Simulation summary

initially adsorbate-free Cu(111) slab with Br added at an areal density of 1.5 nm⁻², recoil ejection of Br from the surface, primary knock-on atom Br in the topmost position, 3 Br–Cu bonds to the slab, directed along the normal toward vacuum, 0.66 nm² cell, 0 K; PBEsol on r2SCAN geometries (remark: the same calculation in r2SCAN missed its lab check on differences between elements' cohesive energies); energy cost of removing a neutral bromine atom with all atomic positions fixed 3.38 eV
wurtzite AlN with Zn on 6.25% of the cation sites and W on 2.08% of the cation sites, stress-free, one quasi-random Al44Zn3WN48 cell, uniform polarization reversal through the layered hexagonal structure; DFT-PBEsol (remark: not checked against measurements); activation barrier for ferroelectric switching 176.5 meV per formula unit; ΔE between final and initial polarization states, E_final − E_initial, with dopants kept on their original sites -5.3 meV per formula unit; Psp (half the switching charge along c) 132.1 μC cm⁻²
RhSi (Pnma), N migration by the interstitial mechanism, in the fastest direction, along [010], under 1 bar each of NH3 and H2, as if the solution stayed dilute and no compound formed; r2SCAN+rVV10 + harmonic transition-state theory on rescaled r2SCAN geometries and vibrations (remark: not checked against measurements); common logarithm of the permeability coefficient in atoms per metre per second at 100 °C -24.8; common logarithm of the permeability coefficient in atoms per metre per second at 400 °C -3.4; common logarithm of the permeability coefficient in atoms per metre per second at 800 °C 6.8
LaF3(0001), reaction La* + F* + HI(g) → LaI* + HF(g) at a top La atom (originally bonded to 9 F), 1.33 nm² cell; RPBE//r2SCAN+rVV10 (remark: not checked against measurements); ligand uptake energy (negative = exothermic) 0.18 eV
second transition state in the aqueous cleavage of the Si-C bond of Si(OH)2F-CH3 (a cluster model of a low-k organosilicate) by acid hydrolysis with H3O⁺, 3 further explicit waters, etchant at 1 mol/L, associative path; at this point: Si-C breaks and 2 H transfers; ωB97M-V/SMD//B3LYP-D4; Wiberg index of the scissile Si–C bond to the leaving group 0.45; IAO partial charge of the central Si 1.90 e; IAO atomic charge on the departing C atom -0.90 e
Si(110) surface with H termination, reaction BCl3(g) + H* → BCl2* + HCl(g) (exchange with a surface group; the two bonds swap partners) at a surface Si atom, 1.25 nm² surface cell; r2SCAN+rVV10 (remark: not checked against measurements); activation barrier relative to the adsorbed state 1.92 eV; transition-state energy relative to the separated reactants 1.65 eV; Ea,rev (from adsorbed products) 0.95 eV; overall energy barrier including desorption (largest rise from any state to a later one) 1.92 eV
Pca2₁ Hf0.5Zr0.5O2 with 3.12% Te on the cation sites, zero external stress, single Zr16Hf15TeO64 SQS cell, lowest-lying free (unconstrained) switching path found, 32-f.u. cell; r2SCAN+rVV10 (remark: not checked against measurements); activation barrier for ferroelectric switching 58.1 meV per formula unit
Ta (Im-3m), step running along the [001] direction on the (110) facet, 13-fold coordinated Ta atom (neighbors within 3.41 Å) on the stepped (750) surface with 13.9 Å wide terraces and unreconstructed single-layer steps; DFT-PBEsol; z − z_bulk (z along the outward normal of the vicinal surface) -0.02 Å; average relative bond-length change Δd/d_bulk -0.8 %; centroid of the occupied d-projected DOS with respect to EF -1.84 eV
(10-14) facet of NiCl2, reaction Ni* + 2 Cl* + NMe3(g) → Ni vacancy + NiCl2(NMe3)(g) at a top Ni atom (originally bonded to 5 Cl), 1.44 nm² surface cell; RPBE//r2SCAN+rVV10 (remark: not checked against measurements); overall reaction energy per removed atom 0.62 eV
α-cristobalite SiO2(101) with 4.9 single silanols per nm², surface O atom (bonded to Si, and to Si of the adsorbate; level with the adsorbate-free surface's top heavy atom) beside the adsorbed product of the step O-SiMe2(NMe2)* + HCOOH → O-SiMe2(O2CH)* + HNMe2 (earlier: SiMe2(NMe2)2 binds at O-H and loses NMe2 as HNMe2), coverage 0.61 per nm²; r2SCAN+rVV10 (remark: the product may have lower forms); r(O-Si) 1.61 Å; bond length between surface O and adsorbate Si 1.62 Å
zinc-blende SiC (3C, F-43m) containing 7.6×10²⁰ N atoms/cm³ in place of 1.56% of the Si atoms, neutral dopant in a 3m configuration, repeated periodically, cell clamped at the dopant-free r2SCAN lattice, SO coupling ignored; TASK on r2SCAN geometries (remark: not checked against measurements); doping-induced shift of the lowest level of the split conduction band edge (minority spin) -0.084 eV; spectral weight (SW) of the lowest-energy minority-spin level arising from CBM splitting 21 %; shift of the second-lowest minority-spin CBM-derived level upon doping 0.075 eV; minority-spin spectral weight carried by the second-lowest level arising from the splitting of the conduction band minimum (CBM) 66 %; shift on doping of the third-lowest level into which the conduction band edge splits (minority spin) 0.247 eV; spectral weight of the third-lowest level into which the conduction band edge splits (minority spin) 10 %
AlN (P63mc), iron on the aluminum sublattice at a threading edge dislocation with b = 1/3⟨11-20⟩, Burgers vector 1/3⟨11-20⟩, line along [0001], glide plane (1-100), core structure: 4 ring, one defect per 10.0 Å of line; DFT-r2SCAN (remark: this method missed its lab check in Si; the clean core has a lower form, which was corrected for; the core shifts or is rebuilt, so it depends on the defects' spacing); Eb to the dislocation (Eb > 0 attractive), EF − E_VBM = 0.56 eV 1.09 eV; Eb to the dislocation (Eb > 0 attractive), EF − E_VBM = 3.09 eV 1.89 eV